HSE06 hybrid DFT run on antimonselite (Sb₂Se₃), chromium-for-antimony substitution, Wyckoff position 4c, coordinated by 5 Se at an average distance of 2.84 Å (remark: this charge state isn't settled) finished: distance from the Cr atom to its nearest neighbour, Se (charge 0) = 2.42 Å, displacement of the Cr atom from the lattice site (charge 0) = 0.36 Å, distance from the Cr atom to its nearest neighbour, Se (charge -1) = 2.63 Å, displacement of the Cr atom from the lattice site (charge -1) = 0.29 Å